First-principles data

At the HSE06@PBE level, a neutral As antisite on the In site in In2AlAs3 (I-4m2) (30-atom cell) shows a theoretical widest gap near the Fermi level of 0.708 eV and a theoretical gap between filled and empty levels of 0.708 eV.
At the mBJ level, substitutional C on the N site (site 5 of 8) in GeSi5N8 (Pm) (12.5% C) (remark: doubtful) shows a theoretical widest gap near the Fermi level of 2.085 eV.
At the HSE06@PBE level, a neutral O interstitial in corundum-type Ga2O3 (40-atom cell) shows a theoretical widest gap near the Fermi level of 3.894 eV and a theoretical gap between filled and empty levels of 3.894 eV. Experimentally, undoped Ga2O3 (α, corundum, R-3c) has a band gap of 5.1 eV.
At the HSE level, Li5TaO5 (C2/m) shows a theoretical widest gap near the Fermi level of 5.238 eV and a theoretical gap between filled and empty levels of 5.238 eV.
According to DFT-LDA, substitutional B on the Si site in wurtzite SiGe (1 in 18) has a theoretical widest gap near the Fermi level of 0.271 eV and a theoretical gap between filled and empty levels of 0.000 eV. When Si0.5Ge0.5 (alloy, amorphous) is measured, the optical gap is 1.45 eV (film, hydrogenated a-Si,Ge:H, about 50 at.% Ge, glow discharge, Tauc plot).
According to DFT-LDA, a neutral S vacancy (site 1 of 4) in HfSnS4 (P3m1) (24-atom cell) has a theoretical widest gap near the Fermi level of 0.487 eV and a theoretical gap between filled and empty levels of 0.487 eV.
According to r2SCAN+D3(BJ), rutile ZnF2 has a theoretical widest gap near the Fermi level of 4.278 eV and a theoretical gap between filled and empty levels of 4.278 eV. Experiment gives it a band gap of 7.0 eV.
At the B3LYP level, a neutral Bi vacancy (site 2 of 3) in α-Bi2SeO5 (Aem2) (32-atom cell) (remark: doubtful) shows a theoretical widest gap near the Fermi level of 2.172 eV.
According to r²SCAN, substitutional Hf on the Sc site in Sc2O2S (P63/mmc) (1 in 12) has a theoretical widest gap near the Fermi level of 2.383 eV and a theoretical gap between filled and empty levels of 0.000 eV.
According to HSE, S substituting for F (site 2 of 4) in CsAs4F13 (I-4) (1 in 26) has a theoretical widest gap near the Fermi level of 3.021 eV, a theoretical gap between filled and empty levels of 2.054 eV, a net spin moment of the cell of 1 μB and a largest spin moment on one atom of 0.336 μB.
According to r²SCAN, substitutional Cl on the O site in periclase (MgO) (1 in 16) has a theoretical widest gap near the Fermi level of 5.022 eV and a theoretical gap between filled and empty levels of 0.000 eV. In experiments on undoped MgO (rock-salt, Fm-3m), the band gap is 7.8 eV (approximate).
According to HSE06@PBE, 2H-SiC (P63mc) has a theoretical widest gap near the Fermi level of 3.226 eV and a theoretical gap between filled and empty levels of 3.226 eV. Experiment gives SiC (P63mc) a band gap of 3.3 eV (2H, indirect).
At the GGA-PBE level, Sc3InAlN5 (R3m) shows a theoretical widest gap near the Fermi level of 0.651 eV and a theoretical gap between filled and empty levels of 0.651 eV.
According to GGA-PBEsol, B substituting for C (site 2 of 6) in ZrSiC2 (P3m1) (1 in 24) (remark: doubtful: the moment doesn't fit the electron count, so bands are partly filled on this k-mesh) has a theoretical widest gap near the Fermi level of 0.353 eV and a theoretical gap between filled and empty levels of 0.000 eV.
At the GGA-PBEsol level, substitutional Zr on the Hf site in Mn2HfTiO6 (R3) (1 in 4) shows a theoretical widest gap near the Fermi level of 0.768 eV and a theoretical gap between filled and empty levels of 0.768 eV.
According to GGA-PBEsol, substitutional Sn on the P site in TlPbPS4 (Pnma) (1 in 4) (remark: doubtful) has a theoretical widest gap near the Fermi level of 0.892 eV.